Computed values

Formula	Space group	System	Theory	Remark	Isotropic ²⁹Si hyperfine coupling a [MHz]	Axial ²⁹Si hyperfine coupling b (A∥ = a + 2b) [MHz]
silicon	-	complex formed by Au on a lattice site and In on a lattice site (Au_Si–In_Si), charge +1, spin 1/2, about Cs symmetry, nucleus: Si with 3 Si at 2.33 to 2.37 Å and 1 Au at 2.43 Å, 4.15 Å from the atom with the most spin, mean of 2 alike	r2SCAN on HSE06 geometries	rough, as it's sensitive to the k-mesh; the isotropic part lacks core polarization	-16.1	-8.12
4H-silicon carbide	P63mc, hexagonal	complex formed by a Mg-on-Si substitution and a Si-on-C antisite (Mg_Si–Si_C), 4H polytype, charge +1, spin 1/2, on the hexagonal site of Si and the quasi-cubic site of C, about Cs symmetry, nucleus: Si with 4 C at 1.88 to 1.89 Å, 5.0 Å from the atom with the most spin, mean of 2 alike	PBEsol on HSE06 geometries	this charge is never the stable one; the isotropic part lacks core polarization	-14.9	-2.32